Computed values

According to r2SCAN, ZrTaNb2 (Fm-3m) has a calculated bandgap of 0.00 eV.

According to PBEsol, ordered Zn2Ga0.5Al0.5 (Pmmm) has an enthalpy of formation of 0.03 eV atom⁻¹.

At the SOGGA11 level, Si2C (I-4m2) shows a mean density of states in a window of roughly ±0.2 eV centred on E_F of 0.237 states/eV per atom.

At the HSE06 level, CuGePO (R3m) shows an enthalpy of formation of -0.48 eV atom⁻¹.

According to TM, NdOs2Al2B (P4/mmm) (remark: doubtful: the cell isn't fully relaxed) has a volume of 16.2 Å³/atom.

At the PBEsol level, NiCu (I4_1/amd) shows a bulk resistivity × MFP, basal plane of 11.50 10⁻¹⁶ Ω m² and a c-axis resistivity scaling figure of merit (ρ_0λ) of 11.81 10⁻¹⁶ Ω m².

According to HSE06, BSi2P (I-42d) (P = 6 GPa) has a calculated smallest direct gap of 0.846 eV.

According to optPBE-vdW, Cu2TeBr6 (R-3) has an average electron effective mass of 0.59 m₀.